formula; space group; case; functional; remark; spin-up residual resistivity (spin parallel to the initial moments) [μΩ·cm]; single-spin-channel residual resistivity ρ0 (spin antiparallel to the initial magnetisation) [μΩ·cm]
Co; P63/mmc; randomly placed interstitial C atoms, 6.2 per 100 lattice sites, begun with parallel moments, atoms at rest, averaged over directions; PBEsol + Kubo-Greenwood; "not checked against measurements; functionals differ widely on it"; 44; 78